First-principles data

Q: What does DFT (r2SCAN) give for Th2Ge3Sb (space group #38)?
A: The magnetic moment per atom is 0.00 μB per atom.

Q: What does DFT (r2SCAN) give for ordered ZnTe0.8S0.2 (space group #160)?
A: The magnetic moment per atom is 0.00 μB per atom.

Task: estimate the DFT (r2SCAN) result for Ba6Pt2Zn intermetallic (space group #162).
Answer: magnetic moment per atom 0.00 μB per atom

Q: What does r2SCAN+U give for the silver manganese oxide AgMnO2 (space group #12)?
A: The magnetic moment per atom is 0.00 μB per atom.

Task: estimate the DFT (r2SCAN) result for LaPd8Cu4 intermetallic (space group #139).
Answer: magnetic moment per atom 0.00 μB per atom

Q: What does DFT (r2SCAN) give for the bismuth oxide Bi16O25 (space group #121)?
A: The magnetic moment per atom is 0.05 μB per atom.

Task: estimate the DFT (r2SCAN) result for Ti3Zn intermetallic (space group #221).
Answer: magnetic moment per atom 0.00 μB per atom

Task: estimate the r2SCAN+rVV10 result for the potassium silver tantalum selenide KAg2TaSe4 (space group #40).
Answer: magnetic moment per atom 0.00 μB per atom

Q: What does r2SCAN+rVV10 give for mitrofanovite Pt3Te4 (space group #166)?
A: The magnetic moment per atom is 0.00 μB per atom.

Q: What does DFT (r2SCAN) give for Yb4OF6 (space group #137) (remark: the magnetic order is undecided)?
A: The magnetic moment per atom is 0.00 μB per atom.

Q: What does hybrid DFT (HSE06) give for B4C (space group #8)?
A: The magnetic moment per atom is 0.00 μB per atom.

Q: What does hybrid DFT (HSE06) give for the cesium tin sulfide CsSnS3 (space group #2)?
A: The magnetic moment per atom is 0.00 μB per atom.

Task: estimate the DFT (r2SCAN) result for CdAl4Sb4S (space group R3m).
Answer: magnetic moment per atom 0.00 μB per atom

Q: What does hybrid DFT (HSE06) give for Ba3MgTa2O9 (space group P-3m1)?
A: The magnetic moment per atom is 0.00 μB per atom.

Task: estimate the DFT (r2SCAN) result for Sr2PtGa intermetallic (space group #160).
Answer: magnetic moment per atom 0.00 μB per atom

Task: estimate the r2SCAN+rVV10 result for Rb2SiS3 (space group #12).
Answer: magnetic moment per atom 0.00 μB per atom